Computed values

Task: estimate the HSE06 result for tetragonal BaCu<sub>2</sub>As<sub>2</sub> in #123.
Answer: computed band gap 0.00 eV

Task: estimate the HSE06 result for orthorhombic V<sub>6</sub>Pd<sub>2</sub>CuAu in #38.
Answer: D(E) averaged from about 0.4 eV below to about 0.4 eV above E<sub>F</sub> 0.573 states/eV per atom and formation energy referenced to the I4mm phases of V<sub>3</sub>PdCu and V<sub>3</sub>PdAu 4.429 meV/atom

Task: estimate the SevenNet-0 (machine-learned potential) result for chalcopyrite-type zinc germanium phosphide (-0.5% biaxial strain in the (110) plane).
Answer: lowest zone-center optical phonon frequency (negative if imaginary) 88.44 cm-1

Q: What does PBEsol give for monoclinic Ba<sub>2</sub>TaNbO<sub>7</sub> in #8?
A: The cell volume per atom is 20.0 A^3/atom.

Q: What does LDA give for Hg3PbSe4 in P-43m?
A: The cell volume per atom is 30.2 A^3/atom.

Task: estimate the PBEsol result for tetragonal ordered ZrCuGe<sub>0.5</sub>Si<sub>0.5</sub>As in #115 (remark: without LO-TO splitting).
Answer: maximum zone-center phonon frequency (no LO-TO splitting) 301 cm-1

Q: What does PBEsol+SOC give for L12 TaRh<sub>3</sub> (-3.6% uniaxial strain along [110])?
A: The D(E) averaged from about 0.2 eV below to about 0.2 eV above E<sub>F</sub> is 0.524 states/eV per atom, the average band velocity magnitude at E<sub>F</sub> is 5.295 10⁵ m/s, the strain energy is 29.59 meV/atom and the uniaxial stress (tension positive) is -19.32 GPa.

Q: What does r2SCAN give for trigonal Zr<sub>2</sub>Mo in #164?
A: The cell volume per atom is 20.0 A^3/atom.

Q: What does LDA give for orthorhombic Ga<sub>3</sub>Al<sub>2</sub>AsBi<sub>4</sub> in #44?
A: The cell volume per atom is 29.5 A^3/atom.

Q: What does r2SCAN give for VRhSb in F-43m?
A: The D(E) averaged from about 0.2 eV below to about 0.2 eV above E<sub>F</sub> is 0.693 states/eV per atom, the average band velocity magnitude at E<sub>F</sub> is 2.015 10⁵ m/s, the DOS spin polarization near E<sub>F</sub> is 99.39 % and the largest single-site spin moment (m<sub>max</sub>) is 1.266 Bohr magnetons.

Task: estimate the HSE06 result for tetragonal Sc<sub>3</sub>ZrCu<sub>2</sub> in #123 (+1.2% biaxial strain in the (001) plane).
Answer: D(E) averaged from about 0.2 eV below to about 0.2 eV above E<sub>F</sub> 0.764 states/eV per atom, strain energy 2.753 meV/atom and average of the two in-plane principal stresses (tension taken as positive) 1.712 GPa

Q: What does r²SCAN+D3(BJ) give for monoclinic K<sub>2</sub>WO<sub>2</sub>F<sub>4</sub> in #12?
A: The cell volume per atom is 14.8 A^3/atom.

Task: estimate the PBEsol result for monoclinic BaSn<sub>2</sub>O<sub>3</sub> in #15 (+1.5% shear strain between [001] and [010]).
Answer: strain energy 0.262 meV/atom and shear stress 0.286 GPa

Task: estimate the r2SCAN result for orthorhombic ordered Cd<sub>0.5</sub>Zn<sub>0.5</sub>S<sub>0.25</sub>Te<sub>0.75</sub> in #38.
Answer: cell volume per atom 29.3 A^3/atom

Task: estimate the PBEsol result for InGa2BP4 in R3m (-0.5% biaxial strain in the (0001) plane) (remark: doubtful: the gap is so narrow that the bands may be crossed or inverted).
Answer: computed minimum vertical band gap 0.105 eV

Task: estimate the PBEsol result for trigonal RbCsPdC<sub>2</sub> in #156 (remark: without LO-TO splitting).
Answer: maximum zone-center phonon frequency (no LO-TO splitting) 1842 cm-1